Simulation summary

1. diamond cubic Si (Fd-3m), interstitial Ir, net spin 1 μB at charge 0 and 0 μB at charge -1: DD-r²SCAN (remark: such values missed their lab check) emission width at 0 K (electron capture at charge 0) 0.10 eV, emission width at 0 K (hole capture at charge -1) 0.09 eV
2. polar orthorhombic (Pca21) ZrO2 with La on 6.25% of the cation sites and Nb on 6.25% of the cation sites, (001) film at -2% biaxial strain, one quasi-random Zr28La2Nb2O64 cell: LDA (remark: not checked against measurements) lattice constant a 5.126 Å, lattice constant b 4.951 Å, lattice constant c 5.145 Å
3. bare TiN(100), (1-ethyl-1,4-cyclohexadiene)(ethylbenzene)ruthenium adsorbed on a full inhibitor layer of 3-hexyne (bound by hexyne → C6H9* + ½ H2; 2.8 per nm²), 1.78 nm² cell: rev-vdW-DF2//r²SCAN+rVV10 (remark: not checked against measurements) molecular adsorption energy (negative if bound) -0.73 eV
4. monoclinic (P21/c) HfO2 with Sc on 12.5% of the cation sites and compensating vacancies on 3.12% of the O sites, stress-free, one quasi-random Hf28Sc4O62 cell: HSE06 (remark: not checked against measurements) calculated band gap (counting any defect levels) 5.12 eV
5. gas-phase reaction Nb(OEt)5 + H2O → Nb(OH)(OEt)4 + EtOH: PBE0-D3(BJ) (remark: not checked against measurements; the saddle lies below the separated products; the reactants first form a complex; the barrier from the reactants' complex may be much higher) activation enthalpy at 298 K (one step, from separated reactants) -19.1 kJ/mol, activation entropy at 298 K and 1 bar (one step, from separated reactants) -169 J/(mol K)
6. reaction Ru(CH2CHCHCH2)(PhEt)* + O* → Ru(cyclo[C(CHCH3)CHCHCHCHCH])(CH2CHCHCH2)* + OH* on Ru(0001), PhEt: ethylbenzene: RPBE//rev-vdW-DF2 (remark: the barrier may be too low, as DFT didn't follow the whole path) activation barrier from the separately adsorbed reactants 1.41 eV
7. zinc-blende AlP (F-43m), Sn on Al's site, charge +1: PBEsol on-site force constant of Sn (in any direction) 12.0 eV/Å²
8. amorphous Ta2O5 with 4.7 OH per nm², reaction O-H* + MoOF4 → O-MoF4(OH)*, 1.27 nm² cell, gas at 10 Pa: transition-state theory on ωB97M-V//r²SCAN+rVV10 (remark: r2SCAN+rVV10 missed its lab check on sticking probabilities; a lower path may exist; a proton moves first, over the path's highest saddle; includes a surface proton's move; one patch of a glass that a learned potential made; other bonds change too; the product can fall back, so it assumes a further step that takes 1 s; the slab has a lower form) log10 of the net rate per site in s⁻¹, ignoring competing reactions (150 °C) -4.6, log10 of the net rate per site in s⁻¹, ignoring competing reactions (250 °C) -3.7, log10 of the net rate per site in s⁻¹, ignoring competing reactions (350 °C) -4.0, log10 of the net rate per site in s⁻¹, ignoring competing reactions (450 °C) -5.3
9. beta-Si3N4 (P63/m), interstitial Al, charge +3, no free-carrier scattering, 1e20 defects/cm³, averaged over directions: r²SCAN + T-matrix and Boltzmann transport (remark: this method missed its lab check on dopants that give free carriers; the defect's scattering is probably a little low; this method makes the pure crystal's conductivity far too high; a defect's relative effect may be much too large) reduction of the lattice thermal conductivity at 300 K 44 %
10. gas-phase reaction [WH5]2 → 2 WH5: CCSD(T)//PBE0-D3(BJ) (remark: not checked against measurements) dissociation enthalpy at 298 K 407.3 kJ/mol
11. the gas-phase dissociative electron attachment e⁻ + NbO(OH)2 → Nb(OH)2⁻ + O: B2GP-PLYP-D3(BJ)//ωB97X-D3(BJ) (remark: not checked against measurements; spin-contaminated) thermochemical threshold energy at 0 K 7.07 eV
12. Nb(CO)2* dissociation to Nb(CO)* + CO* on NbSi2(10-12)-Si: harmonic transition-state theory on RPBE//rev-vdW-DF2 (remark: the surface itself rearranges; the barrier may be too low, as DFT didn't follow the whole path) log10 of the backward rate constant in s⁻¹ (300 °C, per site at unit coverages) 9.9
13. hydroxylated MgO(111) with 13.1 bridging OH/nm², plus 2.2 adsorbed HF/nm², 0.92 nm^2 surface supercell: r²SCAN+rVV10 (remark: a rebuilt layer, which a real surface needn't reach) mean Bader charge before the modification (lifted surface O bonded to 1 H of the added atoms) -1.43 e, mean Bader charge after the modification (lifted surface O bonded to 1 H of the added atoms) -1.22 e
14. COOH on the Si-terminated (110) surface of Mo5Si3: optB88-vdW//rev-vdW-DF2 (remark: the same calculation in rev-vdW-DF2 missed its lab check) formation energy (against H2O(g), CH4(g) and H2(g)) 1.02 eV
15. the aqueous cleavage of the Si-O bond of SiF3-OSi(OH)2F (a cluster model of SiO2) by F⁻, 3 further explicit waters, etchant at 1 mol/L, associative path: ωB97M-V/C-PCM//B3LYP-D4 (remark: this method missed its lab check) Gibbs energy of the reactant complex relative to the separated reactants (25 °C) -2.3 kJ/mol, Gibbs energy of the first intermediate relative to the separated reactants (adduct, 25 °C) -55.2 kJ/mol, Gibbs energy of the second transition state relative to the separated reactants (Si-O forms, 25 °C) -32.4 kJ/mol, Gibbs energy of the second intermediate relative to the separated reactants (adduct, 25 °C) -46.2 kJ/mol, Gibbs energy of the third transition state relative to the separated reactants (Si-O breaks and 2 H transfers, 25 °C) -4.4 kJ/mol, Gibbs energy of the product complex relative to the separated reactants (25 °C) -42.2 kJ/mol
16. polar orthorhombic (Pca21) ZrO2 with Sc on 12.5% of the cation sites and Ta on 12.5% of the cation sites, stress-free, single Zr24Sc4Ta4O64 special quasirandom structure, lowest-barrier path found without constraints for polarization reversal in 32 formula units: r²SCAN+rVV10 (remark: the saddle is unconfirmed) volume per cation site (at the transition state) 33.21 Å³, calculated band gap (at the transition state) 4.07 eV
17. pristine NiAl (110) facet, C atom (bonded to N and 2 C; 3.2 Å above the adsorbate-free surface's top heavy atom) of intact adsorbed benzotriazole, surface concentration Γ = 1.08 nm⁻²: r²SCAN+rVV10 bond length C-N 1.37 Å, shortest bond length C-C 1.39 Å, longest bond length C-C 1.41 Å
18. aqueous reaction SiF3-OB(OH)3⁻ + HF (Si–O cleavage, cluster model of borosilicate glass), 1 M etchant, 3 more waters treated explicitly, associative channel: LC-ωPBE-D3(BJ)/SMD//B3LYP-D4 (remark: this method missed its lab check) Gibbs energy of the third intermediate relative to the separated reactants (adduct, 25 °C) -20.0 kJ/mol, Gibbs energy of the fourth intermediate relative to the separated reactants (adduct, 25 °C) -16.7 kJ/mol, Gibbs energy of the fifth transition state relative to the separated reactants (Si-O breaks, 25 °C) 5.6 kJ/mol, Gibbs energy of the product complex relative to the separated reactants (25 °C) -14.2 kJ/mol
19. O adatom on clean amorphous InGaZnO4, at an adsorbate coverage of 0.86 per square nanometre: r²SCAN+rVV10 (remark: not checked against measurements; one small patch, and a learned potential made the glass; a bond of the surface opens) adsorption energy (negative if bound) -2.41 eV, adsorption energy (against half a free O2 molecule) 0.42 eV
20. monoclinic HfO2 (P21/c, monoclinic), Mg–Cu complex (Mg_Hf–Cu_i), lowest-energy structure taken separately for each charge: HSE06 (remark: not checked against measurements) change in formation energy at a hydrostatic volume change of -1.5% (charge -1, Fermi level at the valence band top) 108 meV, change in formation energy at a hydrostatic volume change of +1.5% (charge -1, Fermi level at the valence band top) -99 meV, change in formation energy at -2% biaxial strain in the (001) plane (charge -1, Fermi level at the valence band top) 169 meV, change in formation energy at +2% biaxial strain in the (001) plane (charge -1, Fermi level at the valence band top) -162 meV, change in formation energy at -1% strain under uniaxial stress along [100] (charge -1, Fermi level at the valence band top) 73 meV, change in formation energy at +1% strain under uniaxial stress along [100] (charge -1, Fermi level at the valence band top) -71 meV
21. dehydrated a-SiO2 (strained, exposed Si sites, 1.4 free OH nm⁻²), surface O atom (bonded to 2 Si, and to Zr of the adsorbate; 1.4 Å below the adsorbate-free surface's top heavy atom) beside reacted Zr(NEtMe)4 (split into C9H24N3Zr (on O and Si) and C3H8N (on Si)), surface concentration Γ = 0.69 nm⁻²: r²SCAN on r²SCAN+rVV10 geometries (remark: one small patch, and a learned potential made the glass; the surface is metastable, as it has a lower form; other products may be lower) Bader charge of O (ground state) -1.62 e, Bader charge of O (with the core hole, counting its charge) -0.94 e
22. gaseous ZrMe(OMe), name: methoxo(methyl)zirconium: r²SCAN-D4//ωB97X-D3(BJ) (remark: not checked against measurements; a ground state's spin is unsure) vertical ionization energy 6.22 eV, adiabatic ionization energy 5.85 eV, vertical electron affinity 0.44 eV, adiabatic electron affinity 0.52 eV
23. wurtzite GaN with Mg on 16.7% of the cation sites and Hf on 16.7% of the cation sites, stress-free, one quasi-random Ga32Mg8Hf8N48 cell: HSE06 (remark: this method missed its lab check) calculated band gap (counting any defect levels) 2.88 eV
24. the first transition state in the aqueous cleavage of the Ga-P bond of Ga(OH)2(H2O)-PH2 (a cluster model of GaP) by acid hydrolysis with H3O⁺, 4 further explicit waters, etchant at 1 mol/L, hydrolysis; at this point: H transfer: ωB97M-V/SMD//B3LYP-D4 Ga-P Wiberg bond order (bond to the leaving group) 0.79, intrinsic atomic orbital charge on the central Ga 1.19 e, intrinsic atomic orbital charge on the leaving P 0.03 e